| Crystal | Case | Method | Remark | Result |
|---|---|---|---|---|
| clean Ru(0001) | reaction Co(iPr-amd)2 → Co(iPr-amd)* + iPr-amd* (Co(iPr-amd)2 = bis(N,N'-diisopropylacetamidinato)cobalt), 1.57 nm² slab cell, gas phase at 10 Pa | transition-state theory on rev-vdW-DF2//r²SCAN+rVV10 | this method missed its lab check on sticking probabilities; a higher saddle may lie on the way; crowded by its periodic images; the adsorbed molecule has a nearly broken bond; with estimated vibrations | log10 of the forward rate constant from the adsorbed state (s⁻¹) at 250 °C 10.5 |
| clean W(110) | reaction HfI4 → HfI3* + I* at a full inhibitor layer of bis(dimethylamino)dimethylsilane (bound by SiMe2(NMe2)2 → SiC4H12N* + C2H6N*; 1.3 per nm²), 1.48 nm² slab cell, gas phase at 10 Pa | transition-state theory on r²SCAN+rVV10 | not checked against measurements; from a constrained structure, not a true saddle; the inhibitors move aside, over an unknown barrier; the rate leaves out the wait in a deeper state, so may be far too fast; the top may be a constrained point on the way into the layer; with estimated vibrations | log10 of the forward prefactor in s⁻¹ at 250 °C, with the adsorbed state as the initial state 12.5; log10 of the forward rate constant from the adsorbed state (s⁻¹) at 250 °C 3.1 |
| a-SiO2 with an OH site density of 4.1 sites/nm² | reaction O-H* + MoO2Cl2 → O-MoO2Cl* + HCl at a full inhibitor layer of (dimethylamino)dimethyl(3,3,3-trifluoropropyl)silane (bound by SiMe2(C2H4CF3)(NMe2) + H* → SiC5H10F3* + C2H7N; 2.1 per nm²), less one molecule per cell,, 1.45 nm² supercell | ωB97M-V//r²SCAN+rVV10 | not checked against measurements; one patch of a glass that a learned potential made; the slab has a lower form | apparent barrier (transition state vs. separated reactants) 0.16 eV; energy barrier with respect to the adsorbed state 0.95 eV; energy change of reaction from isolated reactants to adsorbed products -0.21 eV; reaction energy from the separated reactants to the separated products -0.18 eV |
| bare TiN(100) surface | SiH3(NSi2H6) adsorbed on a full inhibitor layer of butanethiol (bound by BuSH → C4H9S* + ½ H2; 5.6 per nm²), 1.78 nm² supercell | r²SCAN+rVV10 | the reference layer relaxed to a lower form | d(Si_mol···H_inh), shortest 2.89 Å; z(Si, precursor) − z(top heavy atom, undisturbed layer) 3.2 Å; adsorbate net charge from Bader analysis 0.01 e |
| clean Cu(111) | reaction Ru(EtCp)2 → C14H17Ru* + H* (by C-H scission; Ru(EtCp)2 = bis(ethylcyclopentadienyl)ruthenium) at a full inhibitor layer of butanoic acid (bound by nPrCOOH → C4H7O2* + ½ H2; 6.1 per nm²), 1.48 nm² slab cell, gas phase at 10 Pa | transition-state theory on rev-vdW-DF2//r²SCAN+rVV10 | not checked against measurements; a surface atom is drawn up, over an unknown barrier; from a constrained structure, not a true saddle; with estimated vibrations | Arrhenius E_a of the reaction from the adsorbed state at 250 °C 3.91 eV; log10 of the forward rate constant from the adsorbed state (s⁻¹) at 250 °C -23.8; lg of the reactive collision probability at the surface at 250 °C -38.8 |
| a-HfO2 with an OH site density of 6.7 sites/nm² | tetrakis(dimethylamido)hafnium adsorbed on a full inhibitor layer of 1-hexyne (bound by BuCCH + OH* → C6H9* + H2O; 5.0 per nm²), less one molecule per cell,, 1.19 nm² supercell | HSE06-D3(BJ)//r²SCAN+rVV10 | not checked against measurements; one patch of a glass that a learned potential made | ΔE_ads for the molecularly adsorbed state (negative = stable) -0.83 eV |